orthorhombic ordered Zr₀.₅Ti₀.₅Si₂ (space group Amm2), Zr_Ti[0], 30-atom host supercell / GGA-PBEsol / mean outward shift of the defect site's first shell of neighbours: 0.054 Å / largest shift of a host atom: 0.067 Å
monoclinic ordered Si₀.₅Ge₂.₅N₄ (space group Pm), V_Ge[0] (site 4 of 5), 28-atom host supercell / r²SCAN / net spin moment of the cell: 4 μB / largest spin moment on one atom: 0.665 μB
rhombohedral TiNiSi₄ (space group R3̄m) / GGA-PBEsol / volume: 14.4 Å³/atom
trigonal TiSSe (space group P3m1), free-standing 2D crystal, number of layers: 3 / LDA (remark: doubtful) / work function: 5.78 eV